First-principles data

Crystal; Space group; System; Theory; Typical Zr–Zr nearest-neighbor distance [angstrom]; Typical separation of Zr from its nearest W neighbour [angstrom]; Typical W–W nearest-neighbor distance [angstrom]
W (wolfram); Im3̄m; Zr randomly substituted for W, N_defects/N_sites = 6.0/100; DFT-PBEsol; 3.26; 2.75; 2.69